We ran HSE on a neutral Pd interstitial in SrPd2Bi2 (P-1) (30-atom cell, from the pure elements) (remark: doubtful: it includes the strain energy of another functional's geometry) and found that its defect formation energy is -0.31 eV.

We ran PET-OMat-S (machine-learned potential) on the neutral molybdenum vacancy (V_Mo) (site 1 of 3) in Mo7RuN8 (P3m1) (pure-element reservoirs, 32-atom supercell) and found that its defect formation energy is 0.97 eV.

When a neutral rhodium-on-aluminum antisite defect (Rh_Al) (site 2 of 3) in MgRh4Al3 (P4/mmm) (pure-element reservoirs, 32-atom supercell) is calculated with r²SCAN, the defect formation energy is 3.51 eV.

We ran HSE on the neutral titanium vacancy (V_Ti) in Ti2NbGe2 (P4/mbm) (pure-element reservoirs, 40-atom supercell) (remark: doubtful: it includes the strain energy of another functional's geometry) and found that its defect formation energy is 3.45 eV.

When a neutral aluminum-on-silicon antisite defect (Al_Si) in La3PdAl3Si2 (P31m) (pure-element reservoirs, 27-atom supercell) is calculated with r²SCAN, the defect formation energy is 0.68 eV.

When neutral interstitial hydrogen (H_i) in Ag3In7Sn2 (P3m1) (pure-element reservoirs, 36-atom supercell) is calculated with DFT-LDA (remark: doubtful: it includes the strain energy of another functional's geometry), the defect formation energy is 0.47 eV.

We ran DFT-LDA on a neutral Na vacancy (site 2 of 2) in Na2NiSnO4 (P2/m) (32-atom cell, from the pure elements) (remark: doubtful: it includes the strain energy of another functional's geometry) and found that its defect formation energy is 2.43 eV.

We ran SOGGA on a neutral O interstitial in SrAl2S4 (Cccm) (28-atom cell, from the pure elements) (remark: doubtful: it includes the strain energy of another functional's geometry) and found that its defect formation energy is -1.21 eV.

We ran SCAN+rVV10 on a neutral Sn vacancy (next to 4 S and 2 Te) in HfSnS2Te2 (Cm) (36-atom cell, from the pure elements) (remark: doubtful: it includes the strain energy of another functional's geometry) and found that its defect formation energy is 1.56 eV.

We ran PET-MAD-S 1.6 (machine-learned potential) on the neutral tellurium vacancy (V_Te) (next to 1 Mo and 2 Ti) in Ti2WMoTe8 (Pmm2) (pure-element reservoirs, 24-atom supercell) (remark: doubtful: it includes the strain energy of another functional's geometry) and found that its defect formation energy is 2.23 eV.

When a neutral lead interstitial (Pb_i) in PbRuTeO6 (P312) (pure-element reservoirs, 27-atom supercell) is calculated with BEEF-vdW (remark: doubtful: it includes the strain energy of another functional's geometry), the defect formation energy is 1.40 eV.

We ran r2SCAN+rVV10 on a neutral indium-on-titanium antisite defect (In_Ti) in TiRuRhIn (F-43m) (pure-element reservoirs, 32-atom supercell) and found that its defect formation energy is 1.66 eV.

When the neutral tellurium vacancy (V_Te) (5-fold site) in Ca6LaTe8 (I4/mmm) (pure-element reservoirs, 30-atom supercell) is calculated with HSE (remark: doubtful: it includes the strain energy of another functional's geometry), the defect formation energy is 0.44 eV.

We ran r2SCAN+SOC on the neutral rubidium vacancy (V_Rb) in RbPd2F5 (Imma) (pure-element reservoirs, 32-atom supercell) (remark: doubtful: it includes the strain energy of another functional's geometry) and found that its defect formation energy is 4.33 eV.

We ran r²SCAN on a neutral Cu vacancy in Y3CuO (Cmcm) (30-atom cell, from the pure elements) and found that its defect formation energy is 1.23 eV.

We ran HSE on a neutral copper-on-aluminum antisite defect (Cu_Al) (next to 8 Al and 4 W) in W2RuCuAl4 (Pmm2) (pure-element reservoirs, 32-atom supercell) (remark: doubtful: it includes the strain energy of another functional's geometry) and found that its defect formation energy is 1.52 eV.

We ran MS1 on a neutral Al vacancy (site 1 of 2) in Ga2AlP3 (Cm) (36-atom cell, from the pure elements) (remark: doubtful: it includes the strain energy of another functional's geometry) and found that its defect formation energy is 5.37 eV.

When a neutral Ta vacancy (site 3 of 3) in Ta6Nb5 (C2/m) (33-atom cell, Ta-rich) is calculated with r²SCAN, the defect formation energy is 3.08 eV.

When a neutral Mg-on-Ba antisite in BaSrMg2Si2 (P4mm) (24-atom cell, from the pure elements) is calculated with HSE (remark: doubtful: it includes the strain energy of another functional's geometry), the defect formation energy is 1.76 eV.

We ran GGA-PBEsol on a neutral germanium interstitial (Ge_i) in Ge10SiC (Cm) (pure-element reservoirs, 36-atom supercell) and found that its defect formation energy is 0.62 eV.

We ran WC on the neutral tantalum vacancy (V_Ta) in Ta4AlSi (P4/mcc) (pure-element reservoirs, 24-atom supercell) (remark: doubtful: it includes the strain energy of another functional's geometry) and found that its defect formation energy is 3.40 eV.

When the neutral zirconium vacancy (V_Zr) (3-fold site) in Zr4InN2 (Cmcm) (pure-element reservoirs, 28-atom supercell) is calculated with GGA-PBEsol (remark: doubtful: it relaxed to a cell whose proportions differ from the given one's by over 8%), the defect formation energy is 2.45 eV.

When a neutral B interstitial in TiMo2Al2 (P4/mbm) (30-atom cell, from the pure elements) is calculated with r²SCAN, the defect formation energy is 0.24 eV.

We ran r²SCAN on the neutral selenium vacancy (V_Se) (site 2 of 2) in Sc2Se3 (C2/c) (30-atom host supercell, Se-rich regime) and found that its defect formation energy is 3.96 eV.

When the neutral gallium vacancy (V_Ga) (site 1 of 3) in In3Ga3Al2Sb8 (Cm) (pure-element reservoirs, 48-atom supercell) is calculated with PBEsol+D3(BJ) (remark: doubtful: it includes the strain energy of another functional's geometry), the defect formation energy is 1.91 eV.

When a neutral zinc-on-vanadium antisite defect (Zn_V) in VRu2Zn (Fm-3m) (pure-element reservoirs, 32-atom supercell) is calculated with r²SCAN, the defect formation energy is 1.48 eV.

When the neutral tantalum vacancy (Vac_Ta) (site 4 of 5) in Ta5VCN5 (P3m1) (pure-element reservoirs, 48-atom supercell) is calculated with GGA-PBEsol, the defect formation energy is 4.28 eV.

We ran MACE-MPA-0 (machine-learned potential) on a neutral hafnium-on-cobalt antisite defect (Hf_Co) (13-fold site) in Hf2Co6B (P4/mmm) (pure-element reservoirs, 36-atom supercell) and found that its defect formation energy is 0.42 eV.

We ran rSCAN on the neutral platinum vacancy (V_Pt) (next to 5 Pt and 5 Ti) in Ti3Pt5 (P4/mmm) (32-atom host supercell, Pt-rich regime) (remark: doubtful: it includes the strain energy of another functional's geometry) and found that its defect formation energy is 1.85 eV.

We ran AM05 on the neutral cadmium vacancy (V_Cd) (next to 4 Te) in MgCd4Se2Te3 (Cm) (pure-element reservoirs, 30-atom supercell) (remark: doubtful: it includes the strain energy of another functional's geometry) and found that its defect formation energy is 2.60 eV.

When the neutral hafnium vacancy (V_Hf) (site 1 of 3) in Hf5CrN6 (P2/m) (pure-element reservoirs, 24-atom supercell) is calculated with HSE (remark: doubtful: it includes the strain energy of another functional's geometry), the defect formation energy is 1.73 eV.

We ran PET-OMat-S+D3(BJ) (machine-learned potential) on a neutral indium-on-phosphorus antisite defect (In_P) (site 1 of 3) in In5GaP6 (C2) (pure-element reservoirs, 36-atom supercell) and found that its defect formation energy is 2.60 eV.